Computed values

According to hybrid DFT (HSE06), SnRb2As2 (Ibam, #72) has a calculated band gap of 1.58 eV.
At the DFT (r2SCAN) level, Y5S6 (C2/m) shows a calculated band gap of 0.00 eV.
At the hybrid DFT (HSE06) level, PbAtF (P4/nmm, #129) shows a calculated band gap of 2.24 eV.
According to r2SCAN+rVV10, AgRbHCl3 (C2/m, #12) has a calculated band gap of 3.39 eV.
At the hybrid DFT (HSE06) level, RbK4Br5 (Immm) shows a calculated band gap of 5.63 eV.
According to r2SCAN+rVV10, Cd2MgCs2Se4 (C2/m, #12) has a calculated band gap of 2.17 eV.
According to r2SCAN+U, FeCaAs2O7 (P2_1/c, #14) has a calculated band gap of 2.12 eV.
According to GW (G₀W₀@r2SCAN), IrN2 (P21/c) has a calculated band gap of 0.92 eV.
According to hybrid DFT (HSE06), Gd4Si2O7S3 (I41/amd) has a calculated band gap of 3.39 eV.
According to DFT (r2SCAN), RhYCa2Sr (P4/mmm, #123) has a calculated band gap of 0.00 eV.
At the hybrid DFT (HSE06) level, Fr2NaAcBr6 (Fm-3m) shows a calculated band gap of 5.28 eV.
At the DFT (r2SCAN) level, Ni4Rh3 (I4/mmm) shows a calculated band gap of 0.00 eV.
At the hybrid DFT (HSE06) level, SnAg2TlBr8 (P-1, #2) shows a calculated band gap of 0.49 eV.
According to hybrid DFT (HSE06), HgBaK2Cl6 (R3, #146) has a calculated band gap of 4.35 eV.
At the hybrid DFT (HSE06) level, KMoB2O6 (R-3, #148) shows a calculated band gap of 1.68 eV.
At the r2SCAN+rVV10 level, Pb2BaSe3 (Immm, #71) shows a calculated band gap of 1.71 eV.
At the hybrid DFT (HSE06) level, MgCd(NO2)4·2H2O (C2/c) shows a calculated band gap of 4.53 eV.
At the hybrid DFT (HSE06) level, LuAuGe (P63mc) shows a calculated band gap of 0.00 eV.
According to DFT (r2SCAN), HfTi4Fe5 (P4/mmm) has a calculated band gap of 0.00 eV.
At the hybrid DFT (HSE06) level, ordered Na2ZnGe0.5Si0.5 (Amm2, #38) shows a calculated band gap of 0.00 eV.
At the r2SCAN+rVV10 level, Ag2RbBr3 (Cmcm, #63) shows a calculated band gap of 2.39 eV.
According to hybrid DFT (HSE06), Cr2ScCaO8 (I-4m2, #119) has a calculated band gap of 1.41 eV.
According to r2SCAN+rVV10, SrLiRbI4 (P2_1/m, #11) has a calculated band gap of 4.09 eV.
According to hybrid DFT (HSE06), Ti4VO8 (P1) has a calculated band gap of 1.23 eV.